[DFT-r2SCAN] Mn2RuGa (P4/mmm), under 4 GPa: lattice constant a = 3.663 Å, lattice constant c = 3.997 Å, density = 8.690 g/cm³, mean distance to the nearest neighbour = 2.590 Å, shortest distance from Ga to its first shell of neighbours = 2.590 Å, longest distance from Ga to its first shell of neighbours = 2.711 Å
[DFT (LDA)] CrPt2Al (P4/mmm): net magnetic moment = 0.00 μB/atom